[r2SCAN+rVV10//rev-vdW-DF2] reaction Mo((CH3)3CN)2(N(CH3)2)2* → Mo((CH3)3CN)(N(CH3)2)2* + (CH3)3CN* on Mo(321) precovered with 1.8 (CH3)3CN per nm², 1.67 nm² cell (remark: the same calculation in rev-vdW-DF2 missed its lab check on clean surfaces' barriers): energy of the transition state relative to the gas-phase reactant = -3.57 eV
[optB88-vdW//rev-vdW-DF2] the reaction BH3* → BH2* + H* on Ru(0001) precovered with 6.9 Cl per nm², 1.02 nm² cell (remark: the same calculation in rev-vdW-DF2 missed its lab check on clean surfaces' barriers; the saddle has no imaginary mode on a rigid slab; any barrier to entering the layer is left out; the saddle is mainly another motion than the bond's breaking): energy of the transition state relative to the gas-phase reactant = -1.24 eV